DFT results

When oxygen atom transfer from the adsorbed CH(O)CHCHCHCH ring to the Pt(111) surface to leave adsorbed Cp is calculated with harmonic transition-state theory on optB88-vdW//rev-vdW-DF2 (remark: the same calculation in rev-vdW-DF2 missed its lab check on barriers), the log10 of the forward rate constant in s⁻¹ (200 °C) is 2.3, the log10 of the forward rate constant in s⁻¹ (300 °C) is 4.2, the log10 of the forward rate constant in s⁻¹ (400 °C) is 5.6 and the log10 of the backward rate constant in s⁻¹ (300 °C, per site at unit coverages) is 2.3.

We ran PBE0-D3(BJ)//ωB97X-D3(BJ) on the gas-phase dissociation Co(CO)2(NO)(NMe3) → Co(CO)2(NMe3) + NO (remark: not checked against measurements) and found that its bond dissociation energy at 0 K is 2.02 eV.

We ran PBEsol ΔSCF on r²SCAN+rVV10 geometries on an Al atom (bonded to 3 N, and to 3 O of the surface) of intact adsorbed Al(NMe2)3 on bare α-Al2O3(0001) (coverage 0.73 per nm²) (remark: its lab check passed, but had no case like this; partly dissociated, with a bond stretched by over 18%; its calibration, in a metal, may not carry over) and found that its core-level Al 2p3/2 binding energy (from the vacuum level of the adsorbate-free surface, calibrated to one measured line) is 79.55 eV.

When an O atom (neighbours Ga at 1.98 Å (which has 5 O), Zn at 2.02 Å (6 O), In at 2.22 Å (5 O), In at 2.30 Å (6 O)) in amorphous indium gallium zinc oxide with an atomic ratio of In:Ga:Zn = 2:1:3 (undefected host, quenched structure no. 3, broadening width 1 eV, energies corrected to reproduce the experimental peak in ZnO) is calculated with r²SCAN with a full core hole (remark: not checked against measurements; a learned potential made the glass), the peak cross-section of the O K-edge absorption (1st of 3 peaks) is 0.87 Mb, the peak cross-section of the O K-edge absorption (2nd of 3 peaks) is 1.01 Mb and the peak cross-section of the O K-edge absorption (3rd of 3 peaks) is 0.73 Mb.

We ran HSE06 on a complex of a Hf atom occupying a Si lattice site and Si on the N site in beta-N4Si3 (ground-state structure at each charge state q) (remark: the pair may not be bound; not checked against measurements) and found that its relaxation volume (charge -1, Fermi level at the valence band top) is 14.1 Å³, its relaxation volume (charge -1, Fermi level at the conduction band bottom) is 11.9 Å³, its slope of the formation energy with tensile biaxial strain in the (001) plane (charge -1, Fermi level at the valence band top) is -351 meV/%, its slope of the formation energy with tensile strain under uniaxial stress along [100] (charge -1, Fermi level at the valence band top, minimum over orientations) is -184 meV/% and its slope of the formation energy with tensile strain under uniaxial stress along [100] (charge -1, Fermi level at the valence band top, maximum over orientations) is 26 meV/%.

When the etch step (*O)3SiF + HF(g) + H2O(g) → (*O)2SiF2 + *OH + H2O(g) (HF breaking the Si-O back bond, with H2O as the proton's relay; once the site has reacted with 1 HF) on bare α-quartz SiO2(0001), closed by siloxane bridges (1.44 nm² cell) is calculated with rev-vdW-DF2//r²SCAN+rVV10 (remark: r2SCAN+rVV10 missed its lab check on barriers), the activation barrier (from the adsorbed state) is 0.60 eV, the transition-state energy (relative to the separated reactants) is -0.22 eV and the reverse barrier (from the adsorbed products) is 0.08 eV.

When a Ge vacancy with added 3 H near the interface of pseudomorphic Si0.5Ge0.5 on Si(001) (3.5 Å deep in Si0.5Ge0.5, measured from interface 1) is calculated with HSE06 (remark: one site in one model; a nearby site is lower; a lower state of another sort isn't counted; not checked against measurements), the binding energy (positive if bound) relative to 3 free H atoms (charge 0 before and after) is 8.21 eV and the binding energy (positive if bound) relative to 3 free H atoms (Fermi level at the VBM of Si0.5Ge0.5) is 8.21 eV.

When a free-standing (010) film of 6 cation layers cut from non-polar orthorhombic (Pbcn) ZrO2 (indexed on a 5.0 × 5.6 × 5.2 Å cell, with 2 H2O taken up on each face per 26 Å² cell) is calculated with r²SCAN+rVV10 (remark: not checked against measurements; the Pbcn crystal isn't quite a minimum; it may have no barrier to the lower form; only metastable), the spacing between cation layers 1 and 2 (counted from the surface, mean of both faces) is 2.857 Å, the spacing between cation layers 2 and 3 (counted from the surface, mean of both faces) is 2.837 Å and the spacing between cation layers 3 and 4 (counted from the surface, mean of both faces) is 2.832 Å.